DFT results

Ia-3 Mg3P2(110) on Fd-3m Mg2GeO4(110) by r2SCAN+rVV10 => separation work 2.38 J/m^2, closest atomic contact across the interface 1.97 angstrom, interface dipole potential -0.236 eV
amorphous Al0.8B0.2N1 on GaN by r2SCAN with hybrid band edges (remark: a learned potential made the glass; this method failed a lab check: barrier for electrons) => conduction-edge offset (insulator relative to the semiconductor) 1.27 eV
cubic Ir (100)/tetragonal CaHCl (001) contact, fit 2 by r2SCAN+rVV10 with HSE06 band edges (remark: this method failed a lab check: a barrier's change between two metals on one substrate) => electron injection barrier 2.26 eV, hole injection barrier 2.67 eV
tetragonal LaSF (101)/orthorhombic CoAsS (010) interface, fit 3 by r2SCAN+rVV10 with HSE06 band edges => valence band offset ΔEv (positive if lower in the substrate) -0.857 eV, conduction band offset ΔEc (positive if lower in the substrate) -0.288 eV
tetragonal AgIn5Se8 (001) on top of cubic GeTe (100) by r2SCAN+rVV10 => separation work 0.466 J/m^2, closest atomic contact across the interface 2.90 angstrom, interface dipole potential 0.274 eV
2D heterostructure ZrSSe/WSeTe by r2SCAN+rVV10 with HSE06 band edges (remark: unreliable, as it has next to no gap) => conduction band offset ΔEc (positive if lower in the bottom layer) -1.37 eV
InxAl1−xAs (x = 0.3125)–In0.75Ga0.25As0.75P0.25 heterointerface on InP(110) by HSE06 with spin–orbit coupling => conduction band offset ΔEc (positive if lower in the first layer) -0.662 eV, valence band offset ΔEv (positive if lower in the second layer) -0.261 eV, theoretical energy gap of the first layer 1.63 eV, theoretical energy gap of the second layer 0.710 eV
orthorhombic Mo2C (010) on top of rhombohedral InGaZnO4 (11-20) by r2SCAN+rVV10 => closest atomic contact across the interface 2.06 angstrom, interface dipole potential 0.446 eV
rhombohedral PtCoO2 (0001) on top of tetragonal CuInSe2 (110) by r2SCAN+rVV10 => closest atomic contact across the interface 2.38 angstrom, interface dipole potential 0.956 eV
monoclinic CaTiSiO5 (100)/cubic InP (111)B interface by r2SCAN+rVV10 with HSE06 band edges => valence band offset ΔEv (positive if lower in the substrate) -3.86 eV, conduction band offset ΔEc (positive if lower in the substrate) -0.502 eV
F-43m CdTe(100) on P21/c ZrO2(11-1) by r2SCAN+rVV10 with HSE06 band edges => valence band offset ΔEv (positive if lower in the substrate) 3.17 eV, conduction band offset ΔEc (positive if lower in the substrate) -0.738 eV
hexagonal YGa2 (0001) on top of cubic ScPt3 (111), fit 3 by r2SCAN+rVV10 => separation work 3.42 J/m^2, closest atomic contact across the interface 2.69 angstrom, ΔΦ (film relative to the substrate) -1.48 eV
SnAg7 (Fm-3m, no. 225) by DFT (r2SCAN) => average volume per atom 18.0 Å³/atom
cubic ZrN (100) on top of tetragonal YSi2 (001) by r2SCAN+rVV10 => separation work 1.91 J/m^2, closest atomic contact across the interface 2.21 angstrom, ΔΦ (film relative to the substrate) -2.45 eV
β-Ga2O3–β-(InxGa1−x)2O3 (x = 0.25) heterointerface on β-AlIn0.5Ga0.5O3(010) by a dielectric-dependent hybrid with spin–orbit coupling (remark: this method failed a lab check: barrier for holes) => valence band offset ΔEv (positive if lower in the second layer) -0.0432 eV
P21/m TiS3(10-1) on C2/c BiVO4(110), fit 3 by r2SCAN+rVV10 with HSE06 band edges => valence band offset ΔEv (positive if lower in the substrate) 1.27 eV, conduction band offset ΔEc (positive if lower in the substrate) -0.780 eV